Simulation summary

We ran r2SCAN on an O atom (bonded to 3 In and 1 Zn; 3.19 Å from the defect) at an O vacancy holding one H (charge +1; as H on metal; the missing O was bonded to 1 In and 2 Zn; nearest metals Zn at 1.8 Å, In at 2.0 Å, Zn at 3.0 Å, Zn at 3.1 Å and Ga at 3.1 Å) in amorphous In-Ga-Zn oxide (In:Ga:Zn = 1:1:4) (remark: such values missed their lab check; a learned potential made the glass) and found that its ¹⁷O C_Q is 1.44 MHz and its EFG asymmetry parameter η is 0.86. We ran LAK on r2SCAN geometries on an O atom (bonded to 2 In, 1 Ga and 1 Zn; 3.51 Å from the defect) at interstitial H (charge +1; as a hydroxyl; nearest metals Ga at 2.6 Å, Zn at 2.6 Å, Ga at 2.6 Å, Ga at 2.9 Å and Ga at 3.3 Å) in amorphous indium gallium zinc oxide with an atomic ratio of In:Ga:Zn = 2:3:1 (remark: such values missed their lab check; a learned potential made the glass) and found that its ¹⁷O C_Q is -2.63 MHz. We ran HSE06 on r2SCAN geometries on an O atom (bonded to 1 In, 1 Ga and 1 Zn; 2.28 Å from the defect) at interstitial H (charge -1; as a hydroxyl; nearest metals Zn at 2.5 Å, In at 2.6 Å, Zn at 2.6 Å, Zn at 2.9 Å and Zn at 3.0 Å) in amorphous indium gallium zinc oxide with an atomic ratio of In:Ga:Zn = 1:1:2 (remark: such values missed their lab check; a learned potential made the glass; it may ionize in a larger cell; metals trap two of the electrons, and in HSE06 such forms are almost never as stable as charge +1; includes a lasting rearrangement of the glass) and found that its ¹⁷O C_Q is 5.06 MHz. When an O atom (bonded to 1 In, 1 Ga and 2 Zn at 1.94 to 2.22 Å) in amorphous indium gallium zinc oxide with an atomic ratio of In:Ga:Zn = 2:1:2 (defect-free, quenched sample 1) is calculated with LAK on r2SCAN geometries (remark: such values missed their lab check; a learned potential made the glass), the ¹⁷O C_Q is -2.03 MHz. We ran HSE06 on r2SCAN geometries on an O atom (bonded to 1 In and 2 Ga; 3.78 Å from the defect) at an O vacancy holding two H (charge 0; as two H on metals; the missing O was bonded to 3 In; nearest metals In at 2.0 Å, In at 2.2 Å, In at 2.3 Å, Ga at 3.0 Å and Zn at 3.1 Å) in amorphous indium gallium zinc oxide with an atomic ratio of In:Ga:Zn = 4:2:3 (remark: such values missed their lab check; a learned potential made the glass) and found that its ¹⁷O C_Q is 5.34 MHz. We ran LAK on r2SCAN geometries on an O atom (bonded to 2 In and 2 Zn; 3.77 Å from the defect) at an O vacancy holding two H (charge +2; as one H on metal and a hydroxyl; the missing O was bonded to 1 In and 3 Zn; nearest metals Zn at 1.9 Å, Zn at 2.2 Å, In at 2.3 Å, Zn at 2.8 Å and Zn at 3.1 Å) in indium zinc oxide (amorphous, 1 In per 5 Zn) (remark: such values missed their lab check; a learned potential made the glass; the sign means little, as η is near 1) and found that its ¹⁷O C_Q is -1.91 MHz. When an O atom (bonded to 2 In and 2 Zn; 3.32 Å from the defect) at an O vacancy (charge +2; the missing O was bonded to 2 In and 1 Zn; nearest metals Zn at 2.0 Å, In at 2.4 Å, In at 2.5 Å, In at 3.4 Å and In at 3.5 Å) in amorphous indium gallium zinc oxide with an atomic ratio of In:Ga:Zn = 5:1:3 is calculated with HSE06 on r2SCAN geometries (remark: such values missed their lab check; a learned potential made the glass), the ¹⁷O C_Q is -2.49 MHz. We ran LAK on r2SCAN geometries on an O atom (of a hydroxyl; neighbours Zn at 2.06 Å (which has 4 O), In at 2.28 Å (6 O), In at 2.29 Å (6 O); H at 0.972 Å; 0.97 Å from the defect) at interstitial H (charge +1; as a hydroxyl; nearest metals Zn at 2.5 Å, In at 2.6 Å, In at 2.6 Å, Zn at 2.6 Å and Zn at 2.9 Å) in indium zinc oxide (amorphous, 1 In per 1 Zn) (remark: such values missed their lab check; a learned potential made the glass; includes a lasting rearrangement of the glass) and found that its ¹⁷O C_Q is -6.00 MHz and its EFG asymmetry parameter η is 0.26. When an O atom (bonded to 3 In and 1 Ga at 1.86 to 2.50 Å) in amorphous In-Ga-Zn oxide (In:Ga:Zn = 3:1:1) (defect-free, quenched sample 1) is calculated with r2SCAN with semicore states (remark: such values missed their lab check; a learned potential made the glass), the ¹⁷O C_Q is -3.24 MHz. We ran r2SCAN on an O atom (bonded to 2 In and 1 Ga; 3.95 Å from the defect) at an O vacancy (charge 0; the missing O was bonded to 3 In and 1 Zn; nearest metals In at 1.7 Å, Zn at 2.0 Å, In at 2.5 Å, In at 2.9 Å and In at 2.9 Å) in InGaZnO$_{4}$ in a low-density amorphous state at 5.53 g/cm³ (remark: such values missed their lab check; a learned potential made the glass) and found that its ¹⁷O C_Q is 4.98 MHz and its EFG asymmetry parameter η is 0.18. When an O atom (bonded to 1 Ga and 2 Zn; 3.56 Å from the defect) at an O vacancy (charge +2; the missing O was bonded to 1 Ga and 2 Zn; nearest metals Zn at 2.5 Å, Zn at 2.5 Å, Ga at 2.9 Å, Ga at 3.1 Å and Ga at 3.4 Å) in amorphous Ga-Zn oxide (Ga:Zn = 1:2) is calculated with r2SCAN (remark: such values missed their lab check; a learned potential made the glass; includes a lasting rearrangement of the glass), the ¹⁷O C_Q is 5.29 MHz and the EFG asymmetry parameter η is 0.63. We ran LAK on r2SCAN geometries on an O atom (bonded to 3 In; 2.75 Å from the defect) at interstitial H (charge -1; as H on metal; nearest metals In at 1.7 Å, In at 2.0 Å, In at 3.0 Å, In at 3.1 Å and In at 3.1 Å) in amorphous form of In$_{2}$O$_{3}$ (remark: such values missed their lab check; a learned potential made the glass; usually not the lowest form at this charge; includes a lasting rearrangement of the glass) and found that its ¹⁷O C_Q is 4.72 MHz. We ran LAK on r2SCAN geometries on an O atom (bonded to 1 In and 3 Zn; 2.97 Å from the defect) at an O vacancy (charge +2; the missing O was bonded to 1 In and 3 Zn; nearest metals In at 2.3 Å, Zn at 2.4 Å, Zn at 2.5 Å, Zn at 2.7 Å and Zn at 3.3 Å) in amorphous In-Zn oxide (In:Zn = 1:2) (remark: such values missed their lab check; a learned potential made the glass; the sign means little, as η is near 1) and found that its ¹⁷O C_Q is 1.31 MHz. We ran r2SCAN on an O atom (bonded to 2 In and 1 Ga; 3.38 Å from the defect) at interstitial H (charge -1; as a hydroxyl; nearest metals In at 2.6 Å, Ga at 2.7 Å, In at 2.8 Å, In at 2.9 Å and In at 2.9 Å) in amorphous In-Ga-Zn oxide (In:Ga:Zn = 2:2:1) (remark: such values missed their lab check; a learned potential made the glass; the structure isn't a minimum in HSE06; metals trap two of the electrons, and in HSE06 such forms are almost never as stable as charge +1; includes a lasting rearrangement of the glass) and found that its ¹⁷O C_Q is 4.44 MHz and its EFG asymmetry parameter η is 0.36. We ran r2SCAN with semicore states on an O atom (bonded to 1 In and 2 Ga at 1.85 to 2.20 Å) in amorphous indium gallium zinc oxide with an atomic ratio of In:Ga:Zn = 1:2:1 (defect-free, quenched sample 4) (remark: such values missed their lab check; a learned potential made the glass; the sign means little, as η is near 1) and found that its ¹⁷O C_Q is 3.34 MHz. When an O atom (bonded to 2 Ga and 1 Zn; 3.79 Å from the defect) at interstitial H (charge -1; as a hydroxyl; nearest metals Zn at 2.2 Å, Ga at 2.5 Å, Ga at 2.7 Å, In at 2.8 Å and Ga at 3.0 Å) in amorphous indium gallium zinc oxide with an atomic ratio of In:Ga:Zn = 1:3:2 is calculated with r2SCAN (remark: such values missed their lab check; a learned potential made the glass; it may ionize in a larger cell; metals trap two of the electrons, and in HSE06 such forms are almost never as stable as charge +1; includes a lasting rearrangement of the glass), the ¹⁷O C_Q is 4.88 MHz and the EFG asymmetry parameter η is 0.70. We ran r2SCAN on an O atom (bonded to 1 Ga and 4 Zn; 3.41 Å from the defect) at an O vacancy holding two H (charge 0; as two H on metals; the missing O was bonded to 1 Ga and 3 Zn; nearest metals Ga at 1.9 Å, Zn at 2.0 Å, Zn at 2.0 Å, Zn at 2.3 Å and Ga at 3.4 Å) in amorphous indium gallium zinc oxide with an atomic ratio of In:Ga:Zn = 1:3:6 (remark: such values missed their lab check; a learned potential made the glass) and found that its ¹⁷O C_Q is -1.93 MHz and its EFG asymmetry parameter η is 0.75. When an O atom (bonded to 2 In and 1 Ga; to 2 In, 1 Ga and 1 Zn without the defect; 3.02 Å from the defect) at an O vacancy (charge +2; the missing O was bonded to 3 In and 1 Zn; nearest metals In at 2.4 Å, In at 2.4 Å, In at 2.4 Å, Zn at 2.9 Å and In at 3.2 Å) in amorphous In-Ga-Zn oxide (In:Ga:Zn = 3:1:2) is calculated with r2SCAN (remark: such values missed their lab check; a learned potential made the glass), the ¹⁷O C_Q is -3.21 MHz and the EFG asymmetry parameter η is 0.76. When an O atom (bonded to 3 Ga; 3.59 Å from the defect) at an O vacancy (charge 0; the missing O was bonded to 2 Ga and 1 Zn; nearest metals Ga at 1.6 Å, Ga at 1.8 Å, Zn at 2.5 Å, Ga at 3.0 Å and Ga at 3.3 Å) in gallium zinc oxide (amorphous, 5 Ga per 1 Zn) is calculated with LAK on r2SCAN geometries (remark: such values missed their lab check; a learned potential made the glass), the ¹⁷O C_Q is 5.71 MHz. When an O atom (neighbours In at 2.11 Å (which has 5 O), In at 2.17 Å (5 O), In at 2.20 Å (5 O); 2.7 Å from the defect) at interstitial H (charge -1; as H on metal; nearest metals Zn at 1.7 Å, In at 2.0 Å, In at 2.8 Å, In at 3.0 Å and Zn at 3.1 Å) in amorphous indium gallium zinc oxide with an atomic ratio of In:Ga:Zn = 5:1:6 is calculated with LAK on r2SCAN geometries (remark: such values missed their lab check; a learned potential made the glass; usually not the lowest form at this charge), the ¹⁷O C_Q is 3.06 MHz and the EFG asymmetry parameter η is 0.65. We ran LAK on r2SCAN geometries on an O atom (bonded to 1 Ga and 3 Zn; 2.84 Å from the defect) at an O vacancy (charge 0; the missing O was bonded to 2 Ga and 1 Zn; nearest metals Zn at 1.5 Å, Ga at 1.6 Å, Ga at 2.3 Å, Ga at 2.5 Å and Ga at 3.4 Å) in amorphous indium gallium zinc oxide with an atomic ratio of In:Ga:Zn = 2:1:1 (remark: such values missed their lab check; a learned potential made the glass) and found that its ¹⁷O C_Q is -2.71 MHz. We ran LAK on r2SCAN geometries on an O atom (bonded to 3 In and 1 Ga; 3.37 Å from the defect) at an O vacancy (charge 0; the missing O was bonded to 3 In; nearest metals In at 1.7 Å, In at 1.9 Å, In at 2.6 Å, Ga at 3.4 Å and Ga at 3.5 Å) in amorphous In-Ga oxide (In:Ga = 1:1) (remark: such values missed their lab check; a learned potential made the glass; the sign means little, as η is near 1) and found that its ¹⁷O C_Q is -2.40 MHz. When an O atom (bonded to 3 Ga; 2.77 Å from the defect) (the higher in coupling of 2 such) at an O vacancy holding one H (charge +1; as H on metal; the missing O was bonded to 4 Ga; nearest metals Ga at 1.8 Å, Ga at 2.1 Å, Ga at 2.2 Å, Ga at 2.3 Å and Ga at 3.4 Å) in amorphous form of Ga$_{2}$O$_{3}$ is calculated with r2SCAN (remark: such values missed their lab check; a learned potential made the glass), the ¹⁷O C_Q is 5.44 MHz and the EFG asymmetry parameter η is 0.43. When an O atom (bonded to 2 In and 1 Ga at 1.82 to 2.34 Å) in indium gallium oxide (amorphous, 3 In per 1 Ga) (defect-free, quenched sample 4) is calculated with HSE06 on r2SCAN geometries (remark: such values missed their lab check; a learned potential made the glass), the ¹⁷O C_Q is 5.04 MHz. We ran HSE06 on r2SCAN geometries on an O atom (bonded to 2 In and 2 Zn at 1.95 to 2.22 Å) in indium zinc oxide (amorphous, 1 In per 3 Zn) (defect-free, quenched sample 1) (remark: such values missed their lab check; a learned potential made the glass) and found that its ¹⁷O C_Q is -1.86 MHz. When an O atom (bonded to 4 In; to 3 In without the defect; 2.31 Å from the defect) at an O vacancy (charge +2; the missing O was bonded to 4 In; nearest metals In at 2.1 Å, In at 2.2 Å, In at 2.3 Å, In at 2.3 Å and In at 3.4 Å) in indium zinc oxide (amorphous, 5 In per 1 Zn) is calculated with LAK on r2SCAN geometries (remark: such values missed their lab check; a learned potential made the glass; includes a lasting rearrangement of the glass), the ¹⁷O C_Q is 4.10 MHz. We ran HSE06 on r2SCAN geometries on an O atom (bonded to 3 In; to 3 In and 1 Ga without the defect; 3.97 Å from the defect) at interstitial H (charge -1; as H on metal; nearest metals In at 1.9 Å, Ga at 2.4 Å, In at 2.6 Å, Ga at 2.9 Å and In at 3.0 Å) in indium gallium oxide (amorphous, 2 In per 1 Ga) (remark: such values missed their lab check; a learned potential made the glass; usually not the lowest form at this charge) and found that its ¹⁷O C_Q is 2.00 MHz.